Calculated properties

Compound; Symmetry; Theory; Calculated difference between the minimum direct gap and the fundamental gap with the TASK functional [eV]
Na4SnSe4; P-421c; TASK; 0.00